First-principles data

Task: estimate the GAM result for AlB2Ga2P5 (space group R3m, rhombohedral) (R3m atomic arrangement with 43% mixed pairs) (remark: doubtful: it includes the strain energy of another functional's geometry).
Answer: total energy minus that of the R3m configuration in which 14% of pairs are unlike 13.38 meV per atom

Task: estimate the r2SCAN result for Al3As5BGa (space group R3m, rhombohedral) (R3m atomic arrangement with 7% mixed pairs).
Answer: total energy minus that of the R3m configuration in which 14% of pairs are unlike 5.035 meV per atom

Task: estimate the r2SCAN+D3(BJ) result for Hg4Mg3Se7 (space group R3m, rhombohedral) (R3m atomic arrangement with 29% mixed pairs).
Answer: total energy minus that of the R3m configuration in which 14% of pairs are unlike 1.568 meV per atom